Simulation summary

single Ru adatom on Pt-substituted W(110) (Pt in 1/4 of the top layer) by transition-state theory on RPBE with r2SCAN+rVV10's prefactor (remark: not checked against measurements; the added element's arrangement is assumed) → rate per path of hopping in the easiest direction (25 °C) 1.1e-09 s⁻¹, rate per path of hopping in the easiest direction (100 °C) 2.1e-05 s⁻¹, rate per path of hopping in the easiest direction (250 °C) 1.5 s⁻¹, rate per path of hopping in the easiest direction (400 °C) 730 s⁻¹
titanium disilicide (TiSi2) (Cmcm), off-center H on the Si site, the 4c Si site whose nearest neighbor is Si at 2.51 Å by r2SCAN → relaxation volume (216-site supercell) -4.1 Å³, distance from the defect atom to the nearest Si atom 1.92 Å, displacement of the H defect atom from the center of its site 1.33 Å, Bader charge of the H defect atom -0.46 e
clean Ru(0001) surface, Cl atom (in Cl3MoO; bonded to Mo, and to 2 Ru of the surface; one of 2 alike) of the adsorbed product of the step MoOCl4 → MoOCl3* + Cl*, coverage 0.99 per nm² by r2SCAN on r2SCAN+rVV10 geometries (remark: the product may have lower forms) → Bader charge of Cl (ground state) -0.56 e, Bader charge of Cl (with the core hole, counting its charge) -0.05 e, adsorbate's gain of Bader electrons with the core hole (which overstates the charge transfer) 0.66, range of the initial-state Cl 2p3/2 shifts over the like atoms (highest less lowest) 0.24 eV
ScAl7N8 (Cm), interstitial As, an ordered alloy by HSE06 (remark: a lower state may be missing; the guest may have taken a host atom's site; the host's gap may be too narrow; this method missed its lab check) → transition level above valence band (-1/-3) 4.73 eV, transition level below conduction band (-1/-3) 0.65 eV
free pair of neutral nitrogen and chlorine atoms, lowest electronic state found, classical scattering by the repulsive part of the potential, by centre-of-mass energy by scalar-relativistic LDA (remark: not checked against measurements) → momentum-transfer cross section (at 100 eV) 1.99 Å², momentum-transfer cross section (at 300 eV) 1.13 Å², momentum-transfer cross section (at 1000 eV) 0.461 Å², momentum-transfer cross section (at 3000 eV) 0.181 Å²
beta-silicon nitride, Nb at the Si position, charge +1, no free-carrier scattering, 1e20 defects/cm³, averaged over directions by PBEsol (partly with r2SCAN force constants) + T-matrix and Boltzmann transport (remark: the same calculation in r2SCAN missed its lab check on dopants that give free carriers; may not be converged in the phonon mesh; this method makes the pure crystal's conductivity far too high) → lattice thermal conductivity at 300 K (with only the defect's mass change) 85.8 W/(m K)
an extra Cu atom in amorphous GeSe, charge 0, mean over cells by r2SCAN+rVV10 on r2SCAN geometries (remark: not checked against measurements; a learned potential made the glass; charge or spin leaves the guest in some cells; an electronic state is unsure) → barrier to migrate 10 Å from its lowest site 0.89 eV
bare Cu(111) surface, ordered monolayer of the thiol C10H5F17S (R-SH → RS* + ½ H2, R = 1H,1H,2H,2H-perfluorodecyl), 3.04 molecules per nm², 1 per cell by optB88-vdW on rev-vdW-DF2 geometries (remark: not checked against measurements; without the metal adatoms that real thiolates bind) → reaction energy per molecule (from the uncoated surface and the gas, negative if favourable) -2.32 eV
the gas-phase dissociative electron attachment e⁻ + AlCl2(OMe) → AlCl2⁻ + OCH3 by r2SCAN-D4//ωB97X-D3(BJ) (remark: not checked against measurements) → thermochemical threshold energy at 0 K 2.44 eV
an antiparallel bilayer of PtSe2 on ZrS2 with its upper layer shifted 5/6 of the cell's long diagonal from AbC CbA stacking, sites lettered from the bottom, anions in capitals, strained to a common lattice, AbC AcB is at 1/3 by r2SCAN+rVV10 (remark: not checked against measurements) → energy relative to AbC AcB stacking 51.99 meV per unit cell, interlayer spacing between the facing atomic planes 3.423 Å, electrostatic potential step (vacuum above minus below) 100.6 mV
6-atom Sn cluster on hydroxylated α-Al2O3(0001), with 15.3 bridging OH per nm², lowest form found, unreacted with the surface by PBEsol (remark: the same calculation in r2SCAN+rVV10 missed its lab check; may include a change of the surface itself) → energy to detach one atom as an isolated adatom 2.47 eV
α-AlF3(01-12) with a single AlF3 ad-unit, reaction Al(C2H5)2* + F* + C2H6(g) → Al(C2H5)3* + HF(g) at the added Al atom (originally bonded to 5 F), 1.92 nm² cell by rev-vdW-DF2//r2SCAN+rVV10 (remark: not checked against measurements; a state may be metastable) → reaction energy of the ligand's uptake 2.85 eV
aqueous species Ga(NH2OH)(H2O)5³⁺, octahedral, singlet, ligand bound by 1 O on N, protonated at amine N; ligand, in any protonation state: hydroxylamine by ωB97M-V/SMD//B3LYP-D4 with no outer waters → HOMO energy -11.622 eV, LUMO energy (may be a diffuse state) 0.106 eV, continuum solvation energy -1905.3 kJ/mol, dipole moment (about the center of mass) 4.79 D
hexagonal lanthana (P-3m1), interstitial Ar (Ar_i) diffusion, path: the lowest for long-range travel within one plane, charge 0 by HSE06 (remark: a rival form or path lies close; not checked against measurements) → lowest principal value of the saddle's elastic dipole less the ground state's orientation average (positive if it expands the crystal) -1.8 eV, middle principal value of the saddle's elastic dipole less the ground state's orientation average (positive if it expands the crystal) 8.3 eV, highest principal value of the saddle's elastic dipole less the ground state's orientation average (positive if it expands the crystal) 27.6 eV
magnesium- and titanium-codoped wurtzite AlN, with 16.7% and 16.7% of cation sites occupied, respectively, (0001) film at +3% biaxial strain, one quasi-random Al32Mg8Ti8N48 cell by r2SCAN (remark: the same calculation in r2SCAN+rVV10 missed its lab check) → optical permittivity perpendicular to c 5.02, optical permittivity along c 5.37
stepped Si(001)-(2×1) with rebonded SB steps, H-terminated except at the reaction site, reaction Si3H8(g) → Si2H5* + SiH3* (dissociative adsorption) at the two atoms of the upper terrace's last dimer (bare Si and bare Si), 4.73 nm² cell by transition-state theory on HSE06-D3(BJ)//r2SCAN+rVV10 with a ωB97M-V cluster correction (remark: r2SCAN+rVV10 missed its lab check on barriers) → log10 of the rate of crossing the barrier in s⁻¹ (from the gas at 1 Torr, per free site, 400 °C) -0.3, log10 of the rate of crossing the barrier in s⁻¹ (from the gas at 1 Torr, per free site, 600 °C) -0.1, log10 of the rate of crossing the barrier in s⁻¹ (from the gas at 1 Torr, per free site, 800 °C) 0.1, log10 of the rate of crossing the barrier in s⁻¹ (from the gas at 1 Torr, per free site, 1000 °C) 0.3
the gas-phase dissociation PCl4 → PCl3 + Cl by CCSD(T)//ωB97X-D3(BJ) (remark: not checked against measurements) → bond dissociation energy at 0 K 0.83 eV
the reactant complex of the gas-phase reaction WCl5 + HOSiH2OSiH2OH → W(OSiH2OSiH2OH)Cl4 + HCl, doublet; path: proton relay through the neighboring OH; second reactant: a molecular model of a pair of neighbouring silanols; surface modeled: silica by ωB97M-V//ωB97X-D3(BJ) (remark: not checked against measurements; strong spin-orbit coupling is left out) → enthalpy at 298 K relative to the separated reactants -85.9 kJ/mol
5-layer stack of BN in Ab Bc Ab Bc Ab stacking, sites lettered from the bottom, anions in capitals by optB86b-vdW (remark: not checked against measurements) → mean electrostatic potential at layer 2's atoms minus layer 1's (from the bottom) 157.0 mV, mean electrostatic potential at layer 3's atoms minus layer 2's (from the bottom) -133.0 mV, mean electrostatic potential at layer 4's atoms minus layer 3's (from the bottom) 133.0 mV, mean electrostatic potential at layer 5's atoms minus layer 4's (from the bottom) -157.0 mV
trimolybdenum silicide (Mo3Si) (Pm-3n), 0.2 at.% excess Si by PBEsol + dilute-defect thermodynamics (remark: the same calculation in r2SCAN missed its lab check on diffusion in compounds) → effective activation energy at 300 °C of diffusion by the Mo vacancy, formation plus migration 3.02 eV, effective activation energy at 300 °C of diffusion by the Si vacancy, formation plus migration 8.85 eV, effective activation energy at 300 °C of diffusion by the Mo antisite-vacancy pair, formation plus migration 11.92 eV, effective activation energy at 300 °C of diffusion by the Si antisite-vacancy pair, formation plus migration 3.19 eV, effective activation energy at 300 °C of diffusion by the divacancy, formation plus migration 7.99 eV, effective activation energy at 300 °C of diffusion by the Mo interstitial, formation plus migration 8.75 eV
clean GaAs(001)-β2(2×4), reaction 2 P (top layer) → P2(g) + a dimer vacancy (desorption of a group V dimer) at the two atoms of one dimer (bare P and bare P), the dimer is a top one, 2.55 nm² cell by r2SCAN+rVV10 (remark: not checked against measurements) → reaction energy (to the separated products) 3.21 eV
vacancy-compensated Mg-doped Pca2₁ Hf0.5Zr0.5O2, Mg on 3.12% of cation sites and vacancies on 1.56% of O sites, stress-free, one quasi-random Zr16Hf15MgO63 cell by r2SCAN+rVV10 → density 8.007 g/cm³, effective polar phonon frequency 306 cm-1
one H atom on free-standing pristine graphene by RPBE-D3(0) on r2SCAN+rVV10 geometries (remark: barely checked against measurements) → binding energy (at its deepest site, against the free atom, positive if bound) 0.83 eV, energy relative to ½ H2 (at its deepest site) 1.45 eV
H-precovered 4H-SiC(0001) surface with bilayer steps, bare only where the reaction needs open sites, reaction SiF4(g) → SiF3* + F* (dissociative adsorption) at two neighbouring atoms of a step's edge (bare C and bare C), 2.62 nm² cell by rev-vdW-DF2//r2SCAN+rVV10 (remark: r2SCAN+rVV10 missed its lab check on barriers; a barrierless path may exist; a spin crossing wasn't calculated) → activation barrier (from the adsorbed state) 1.12 eV, transition-state energy (relative to the separated reactants) 0.93 eV, reverse barrier 1.93 eV, overall barrier (largest rise from any state to a later one) 1.12 eV
amorphous Ga-Zn-O with Ga:Zn = 5:1, defect-free, quenched sample 1 by LAK ΔSCF on r2SCAN geometries (remark: such values missed their lab check; a learned potential made the glass) → change in the mean binding-energy difference O 1s less Ga 2p (relative to crystalline β-Ga2O3) -0.11 eV, change in the mean binding-energy difference O 1s less Zn 2p (relative to crystalline ZnO) 0.02 eV
second transition state of the Si-N bond-breaking wet-etch reaction between aqueous HCl and SiF3-N(SiH3)2 (SiN_x cluster model), 3 further explicit waters, etchant at 1 mol/L, its parts already together, associative path; at this point: H transfer by B3LYP-D4/C-PCM → Si-N distance (bond to the leaving group) 1.729 Å, magnitude of the imaginary frequency 517 cm-1
aluminum arsenide (AlAs), H at an interstitial site, charge -1 by r2SCAN (remark: such values missed their lab check, which had only other elements) → initial-state Al 2p binding-energy shift from the perfect crystal (mean over 2 atoms 1.9 Å from the defect's centre) -0.45 eV, initial-state Al 2p binding-energy shift from the perfect crystal (mean over 2 atoms 2.6 Å from the defect's centre) -0.37 eV, initial-state Al 2p binding-energy shift from the perfect crystal (mean over 2 atoms 4.5 Å from the defect's centre) -0.32 eV, initial-state Al 2p binding-energy shift from the perfect crystal (one atom 4.7 Å from the defect's centre) -0.26 eV
alpha-quartz SiO2 (P3221), C on Si's site next to interstitial Li, charge -1 by r2SCAN (remark: such values missed their lab check) → initial-state O 1s binding-energy shift from the perfect crystal (one atom 1.6 Å from the defect's centre) -3.50 eV, initial-state O 1s binding-energy shift from the perfect crystal (one atom 1.7 Å from the defect's centre) -0.25 eV, initial-state O 1s binding-energy shift from the perfect crystal (one atom 1.8 Å from the defect's centre) -0.28 eV, initial-state O 1s binding-energy shift from the perfect crystal (one atom 2.1 Å from the defect's centre) -3.73 eV, initial-state Si 2p binding-energy shift from the perfect crystal (one atom 2.9 Å from the defect's centre) -2.10 eV, initial-state Si 2p binding-energy shift from the perfect crystal (one atom 3.1 Å from the defect's centre) -0.62 eV
low-density amorphous structure of InGaZnO4 at 5.24 grams per cubic centimetre, O atom (bonded to 1 In and 2 Ga; 2.79 Å from the defect) at an O vacancy (charge +2; the missing O was bonded to 2 Ga and 1 Zn; nearest metals Zn at 2.8 Å, Ga at 3.0 Å, Ga at 3.1 Å, Ga at 3.1 Å and Zn at 3.1 Å) by r2SCAN (remark: such values missed their lab check; a learned potential made the glass; includes a lasting rearrangement of the glass) → quadrupole coupling C_Q of ¹⁷O 5.78 MHz, field-gradient asymmetry η 0.17
gallium nitride (GaN), Cu at the Ga position, charge -1, 1 unpaired electron, no free-carrier scattering, 1e20 defects/cm³ by r2SCAN + T-matrix and Boltzmann transport (remark: this method missed its lab check on dopants that give free carriers; the defect's scattering is probably a little low; leaves out scattering by the defect's spin or reorientation) → mean phonon-defect scattering rate from the force-constant change alone (1 THz) 2.5 ns⁻¹, mean phonon-defect scattering rate from the force-constant change alone (1.5 THz) 20 ns⁻¹, mean phonon-defect scattering rate from the force-constant change alone (2 THz) 99 ns⁻¹, mean phonon-defect scattering rate from the force-constant change alone (3 THz) 120 ns⁻¹, mean phonon-defect scattering rate from the force-constant change alone (4 THz) 100 ns⁻¹, mean phonon-defect scattering rate from the force-constant change alone (6 THz) 51 ns⁻¹
magnesium interstitial in amorphous Al2O3, Fermi level at mid-gap by r2SCAN+rVV10 on r2SCAN geometries (remark: not checked against measurements; a learned potential made the glass) → most stable charge state 2 e
magnesium oxide (MgO), Ni at an interstitial site by G0W0@r2SCAN + r2SCAN relaxation energies (remark: a lower state may be missing; less sure for a partly filled d or f shell; the host's gap may be too narrow; not converged with the cell's size; not checked against measurements) → transition level above valence band (+1/0) 5.09 eV